First-principles data

- rhombohedral As2 Li3 P1 Y2 (R-3m, #166): HSE06 hybrid DFT computed band gap 0.09 eV